Computed values

Crystal & System & Method & Remark & Quadrupole coupling C_Q of ¹⁷O [MHz] & Field-gradient asymmetry η \\
\hline
amorphous InGaZnO4 of low density (5.53 g/cm³) & O atom (bonded to 2 In, 1 Ga and 1 Zn at 1.89 to 2.16 Å), defect-free, quenched sample 4 & r2SCAN & such values missed their lab check; a learned potential made the glass & 0.78 & 0.49 \\